Task: estimate the LDA+U result for S substituting for O (next to 2 Fe) in Ba3ZrFe2O9 (P-3m1) (11.1% S) (remark: doubtful: the moment doesn't fit the electron count, so bands are partly filled on this k-mesh).
Answer: net spin magnetisation per cell 8.797 μB and maximum local spin moment 3.975 μB

Q: What does rVV10 give for AlGeTe3 (P-31m) (remark: doubtful)?
A: The harmonic average of the effective mass of holes over crystal directions is 0.543 mₑ.

Task: estimate the r2SCAN result for the (100) face of yttrium nickel germanide (YNiGe2) (Cmcm) (10.1 Å slab).
Answer: vacuum work function 4.1 eV

Task: estimate the r2SCAN result for the (110) face of Ta4Nb4Mo intermetallic (I4/mmm) (13.8 Å slab).
Answer: vacuum work function 4.7 eV

Task: estimate the PBEsol result for Ga3SiCN3 (Pm).
Answer: B0 197 GPa

Q: What does PBEsol give for a (10-10) film of ScPtSn (about 8 Å thick, with Cu for the outermost Pt)?
A: The vacuum work function is 4.6 eV.

Q: What does HSE06 give for a neutral vacant Sr site (Va_{Sr}) in SrTlSCl (R3m) (28 atoms per supercell)?
A: The calculated max. energy gap near EF is 1.766 eV and the calculated ε(lowest unoccupied) − ε(highest occupied) is 1.580 eV.

Task: estimate the r2SCAN result for scandium zirconium nitride (ScZrN2) (R-3m).
Answer: V/N 12 Å^3/atom